Simulation summary

Ba2Ga (I4/mmm, #139) by DFT-PBEsol => bulk elastic modulus 16 GPa
SrCaAg2Ni2Si4 (C222, #21) by DFT-PBEsol => bulk elastic modulus 101 GPa
HgCd4STe4 (R3m, #160) by PET-MAD-S 1.6 (machine-learned potential) => bulk elastic modulus 41 GPa
WTaPd4 (P4/mmm, #123) by DFT-PBEsol => bulk elastic modulus 223 GPa
KTl3Br4 (Pm-3m, #221) by PET-OMAD-S (machine-learned potential) => bulk elastic modulus 20 GPa
GaSc2Al2N5 (C2, #5) by HISS => bulk elastic modulus 190 GPa
CoPdNi2 (P4/mmm, #123) by HISS (remark: doubtful: it relaxed to a cell whose proportions differ from the given one's by over 8%) => bulk elastic modulus 130 GPa
V5Pt (C2/m, #12) by PET-MAD-S 1.6 (machine-learned potential) => bulk elastic modulus 182 GPa
Ca2AgAuO4 (C2/m, #12) by DFT (r2SCAN) => bulk elastic modulus 106 GPa
MoFe2Rh (I4/mmm, #139) by DFT-PBEsol => bulk elastic modulus 142 GPa
Cs2SrHgCl6 (Fm-3m, #225) by PET-MAD-S 1.6+D3(BJ) (machine-learned potential) => bulk elastic modulus 28 GPa
CaTiV2O8 (I-4m2) by PET-MAD-S 1.6 (machine-learned potential) => bulk elastic modulus 141 GPa
MgZn4S4Te (P1, #1) by SevenNet-l3i5 (machine-learned potential) => bulk elastic modulus 60 GPa
TiHfSb (I4/mmm) by DFT-PBEsol => bulk elastic modulus 113 GPa
NiAg5 (Cmmm) by DFT-PBEsol => bulk elastic modulus 132 GPa
Ca2RhCuN (P4/mmm) by PET-OMat-S (machine-learned potential) => bulk elastic modulus 74 GPa
Ba2P (I4_1/amd, #141) by MACE-MPA-0 (machine-learned potential) => bulk elastic modulus 19 GPa
BaAg2HfSe2S2 (C2, #5) by PET-OMat-S+D3(BJ) (machine-learned potential) => bulk elastic modulus 35 GPa
RbKS5 (Cm, #8) by PET-OMat-S (machine-learned potential) => bulk elastic modulus 7 GPa
NbVMo2 (F-43m, #216) by DFT-PBEsol => bulk elastic modulus 237 GPa
K3AuI2 (I4/mmm, #139) by hybrid DFT (HSE06) => bulk elastic modulus 11 GPa
Ta2Ni2Sn (Cmmm, #65) by PET-OMat-S (machine-learned potential) => bulk elastic modulus 167 GPa
Ti2VC2 (R-3m, #166) by PET-OMat-S (machine-learned potential) => bulk elastic modulus 189 GPa
MgCu2In (Fm-3m) by DFT (r2SCAN) => bulk elastic modulus 94 GPa
Sc2ZrZnCu2Al3 (Amm2, #38) by PET-OMat-S (machine-learned potential) => bulk elastic modulus 95 GPa
BaLu2O4 (Fd-3m, #227) by hybrid DFT (HSE06) => bulk elastic modulus 118 GPa
Pd2Tl3 (P-3m1) by DFT-PBEsol => bulk elastic modulus 83 GPa
InAuSn (F-43m, #216) by DFT-PBEsol => bulk elastic modulus 75 GPa
Nb2PtAu (P4/mmm, #123) by hybrid DFT (HSE06) => bulk elastic modulus 223 GPa
Ti2Mo3WC3 (P3m1, #156) by DFT-PBEsol => bulk elastic modulus 254 GPa
Ta2NbIn (P4/mmm, #123) by DFT-PBEsol => bulk elastic modulus 163 GPa
Ca2Au3 (P-3m1, #164) by PET-MAD-S 1.6 (machine-learned potential) => bulk elastic modulus 48 GPa